{"formula": "hexagonal Ta2GaC (0001)/cubic MgS (100) interface", "xc": "r2SCAN+rVV10", "shortest distance across [Å]": 2.61, "interface dipole [eV]": 2.38}